Q: What does r2SCAN on r2SCAN+rVV10 geometries give for a surface Rh atom (bonded to 9 Rh, and to Cl and W of the adsorbate; 0.2 Å above the adsorbate-free surface's top heavy atom) beside intact adsorbed WOCl4 on bare Rh(111) surface (adsorption density 1.01 nm⁻²) (remark: partly dissociated, with a bond stretched by over 18%; at best metastable, as a reacted form is lower)?
A: The ground-state QTAIM charge of Rh is 0.00 e and the Q_Bader of Rh (final state, incl. core-hole charge) is -0.11 e.

Q: What does r2SCAN give for the Ge_Si–V_O center in quartz (O2Si) (P3221, no. 154) (net spin moment: 1 μB for charge +1, 0 μB for charge 0, metastable defect configuration for charge 0) (remark: one charge is never the lowest (negative U); such values missed their lab check)?
A: The emission FWHM at 0 K for electron capture in charge state +1 is 0.65 eV and the PL band width W(0 K) for hole capture by the 0 state is 0.60 eV.

Q: What does r2SCAN give for chlorine trapped by the rhodium vacancy in orthorhombic RhSi (Pnma, no. 62) (Cl coordinated by 4 Si and 1 Rh) (remark: not checked against measurements)?
A: The vacancy trapping energy of interstitial chlorine neglecting zero-point energy (positive when trapping is favorable) is 3.78 eV and the interstitial Cl–vacancy binding energy including zero-point energy (positive = attractive) is 3.78 eV.

Q: What does HSE06 give for an In dangling bond (backed by two P and one O) with added F near the interface of HfO2 on In-terminated InP(001) (1.0 Å into the InP from interface 2, the lower cation-terminated (001) face of InP against HfO2) (remark: one site in one model; the carrier is trapped on other atoms nearby; the site was built around H, so may be tight; a lower structure may be missing; not checked against measurements)?
A: The dissociation energy for release of a free F atom, defect charge q = 0 in both initial and final states is 4.90 eV.